Simulation summary

| Compound | Space group | Case | Method | Result |
|---|---|---|---|---|
| Cu2B2S2TeSe | C2 | - | HSE03+SOC | longitudinal speed of sound in a polycrystal 5.478 km/s; transverse speed of sound in a polycrystal 3.073 km/s; elastic Debye temperature 398.9 K |
| Ba4MgZn3Ge4 | Imm2 | - | r²SCAN | formation energy -0.57 eV per atom |
| ordered Ge0.5Si3.5C | R3m | neutral missing Si atom (site 2 of 7), 30-atom cell | r²SCAN | density of states within about 0.4 eV of the Fermi level 0.165 states/eV per atom |
| Mn2ZrB2 | I4/mmm | - | r²SCAN | lattice constant a 3.445 Å; lattice constant c 9.232 Å |